Calculated properties

- BaCaGeO₄ (No. 11), electrons in the conduction band: r²SCAN + SOC highest power factor over relaxation time (300 K) 2.8 ×10¹⁰ W/(m K² s), highest power factor over relaxation time (600 K) 7.7 ×10¹⁰ W/(m K² s), highest power factor over relaxation time (900 K) 14 ×10¹⁰ W/(m K² s)
- In₂GeTe (No. 122): r²SCAN + SOC (remark: The undoped crystal's own electrons and holes change the coefficient by 10 μV/K or more up to 10¹⁸ per cm³ at 300 K, up to 10¹⁹ at 600 K and up to 10¹⁹ at 900 K, and the second set's often at heavier doping and lower temperature too. Those values, of which some even have their sign reversed, hang on the gap, and on giving electrons and holes the same relaxation time. r2SCAN usually makes a gap too narrow. HSE06 gives these bands a gap of 0.36 eV) undoped conductivity over relaxation time (300 K) 0.085 ×10¹⁸ per Ω m s, undoped conductivity over relaxation time (600 K) 0.53 ×10¹⁸ per Ω m s, undoped conductivity over relaxation time (900 K) 1.3 ×10¹⁸ per Ω m s
- Al₂CS (No. 115): DFT-r2SCAN mean longitudinal polar phonon 78 meV
- Ba₃LaBiS₆ (No. 167): r²SCAN+rVV10 mean on site force constant (Ba) 61 N/m, mean on site force constant (La) 126 N/m, mean on site force constant (Bi) 132 N/m, mean on site force constant (S) 74 N/m
- MgIn2O4 (P4122): DFT-r2SCAN mean linear thermal expansion at 300 K 6.2 ppm/K, mean linear thermal expansion from 300 to 1000 K 7.8 ppm/K, fully quasi harmonic thermal expansion at 300 K 6.4 ppm/K, mean Gruneisen parameter at 300 K 1.10, thermal pressure at 300 K 2.8 MPa/K, zero point swelling 0.75 % of volume
- HoSF (P4/nmm): DFT-r2SCAN electronic permittivity 5.36, ionic permittivity 9.97, refractive index 2.31, birefringence 0.290, reflectance below the gap 0.157, electronic polarisability 6.71 Å³ per formula unit
- PbBrCl (No. 62), electrons in the conduction band: r²SCAN + SOC highest power factor over relaxation time (300 K) 12 ×10¹⁰ W/(m K² s), highest power factor over relaxation time (600 K) 25 ×10¹⁰ W/(m K² s), highest power factor over relaxation time (900 K) 34 ×10¹⁰ W/(m K² s)
- LaPdIn (No. 189): DFT-r2SCAN thermal expansion at 300 K (a) 18.2 ppm/K, thermal expansion at 300 K (b) 18.2 ppm/K, thermal expansion at 300 K (c) 7.0 ppm/K